First-principles data

Compound	System	Functional	Remark	Result
a shorted capacitor of tetragonal (P4mm) PbZr0.5Ti0.5O3 (001) between Au(001) electrodes	17 cation planes thick, ending in PbO, ordered alloy, fcc Au strained to fit the film, abrupt single-domain model, planes counted from the interface that the polarization points away from	r2SCAN+rVV10	not checked against measurements	polar cation–anion off-centring along the film normal in cation layer 13 0.41 angstrom; polar cation–anion off-centring along the film normal in cation layer 14 0.31 angstrom; polar cation–anion off-centring along the film normal in cation layer 15 0.40 angstrom; polar cation–anion off-centring along the film normal in cation layer 16 0.32 angstrom; polar cation–anion off-centring along the film normal in cation layer 17 0.36 angstrom
tetragonal (P4mm) PbTiO$_{3}$(001) sandwiched between short-circuited Ir(001) electrodes	16 cation planes thick, ending in TiO2 below and PbO above, fcc Ir strained to fit the film, abrupt single-domain model, polarized away from the top interface, planes counted from the interface that the polarization points away from	r2SCAN+rVV10	not checked against measurements	polar cation–anion off-centring along the film normal in cation layer 13 0.30 angstrom; polar cation–anion off-centring along the film normal in cation layer 14 0.22 angstrom; polar cation–anion off-centring along the film normal in cation layer 15 0.22 angstrom; polar cation–anion off-centring along the film normal in cation layer 16 0.22 angstrom